PBEsol predicts that the (010) surface of FeB-type TiSi (space group Pnma) (3.6 Å film) has a theoretical bandgap energy of 0.00 eV. In experiments on bulk TiSi (Pnma), the band gap is 0 eV (metallic, no gap). PBE+D3(BJ) predicts that the (110) surface plane of cubic InP (space group No. 216) (10.5 Å slab) (remark: doubtful: it includes the strain energy of another functional's geometry) has a γ_surf of 0.81 J/m^2. Experimentally, it has a surface energy of 0.86 J/m² ((110) face, fracture surface energy).